Computed values

| formula | symmetry | case | functional | remark | formation energy [eV] |
|---|---|---|---|---|---|
| Sn2Ge5Si | No. 8 | neutral antisite Si on the Sn sublattice (next to 1 Ge, 2 Si and 1 Sn), supercell size: 32 atoms, reference: pure elements | HSE06 | doubtful: it includes the strain energy of another functional's geometry | -0.13 |
| CdZn5SeTe5 | No. 8 | neutral Te vacancy (site 2 of 5), supercell size: 36 atoms, reference: pure elements | PET-MAD-S 1.6 (machine-learned potential) | - | 3.05 |
| SrCaTi2N4 | No. 99 | neutral Ti vacancy (site 1 of 2), supercell size: 32 atoms, reference: pure elements | LDA | doubtful: it includes the strain energy of another functional's geometry | 11.47 |
| Y2PdAuAl4 | No. 38 | neutral Y vacancy (next to 10 Al, 2 Au, 3 Pd and 2 Y), supercell size: 32 atoms, reference: pure elements | MS-PBEl | doubtful: it includes the strain energy of another functional's geometry | 3.19 |
| MgCd2S3 | No. 8 | neutral Cd vacancy (site 2 of 4), supercell size: 36 atoms, reference: pure elements | LAK | doubtful: it includes the strain energy of another functional's geometry | 4.95 |
| Cd2Hg3Se2Te3 | Cm | neutral Se-on-Te antisite (next to 1 Cd and 3 Hg), 30-atom cell, from the pure elements | PET-OMat-S (machine-learned potential) | - | -0.15 |
| CdZn5O6 | No. 157 | neutral O vacancy (site 3 of 3), supercell size: 36 atoms, reference: pure elements | r2SCAN | - | 3.82 |
| Sc8AgGa2 | No. 12 | neutral Sc vacancy (10-fold site), supercell size: 33 atoms, reference: pure elements | r2SCAN | - | 0.81 |
| Pd8AgZn2 | No. 12 | neutral Pd vacancy (site 2 of 4), supercell size: 33 atoms, reference: pure elements | r2SCAN+SOC | doubtful: it includes the strain energy of another functional's geometry | 1.13 |
| MgZn2S3 | No. 119 | neutral Mg vacancy, supercell size: 30 atoms, reference: pure elements | MACE-MPA-0 (machine-learned potential) | - | 4.96 |
| CsKSiH6 | F-43m | neutral K interstitial, 72-atom cell, from the pure elements | HSE06 | doubtful: it includes the strain energy of another functional's geometry | 1.12 |
| MgPt9Al2 | No. 123 | neutral antisite Mg on the Pt sublattice (site 2 of 4), supercell size: 48 atoms, reference: pure elements | r2SCAN | - | -1.05 |
| Ti3Pt5 | No. 123 | neutral Pt vacancy (next to 5 Pt and 5 Ti), 32-atom host supercell, Pt-rich regime | HSE06 | doubtful: it includes the strain energy of another functional's geometry | 2.24 |
| BaIr2Ga9 | No. 191 | neutral antisite Ba on the Ir sublattice, supercell size: 24 atoms, reference: pure elements | HSE06 | doubtful: it includes the strain energy of another functional's geometry | 10.98 |
| AcZn2PN4 | No. 121 | neutral antisite P on the Zn sublattice, supercell size: 32 atoms, reference: pure elements | MACE-MPA-0 (machine-learned potential) | - | 1.54 |
| Zr4GaSnC2 | No. 187 | neutral antisite Sn on the Ga sublattice, supercell size: 32 atoms, reference: pure elements | LDA | doubtful: it includes the strain energy of another functional's geometry | -0.58 |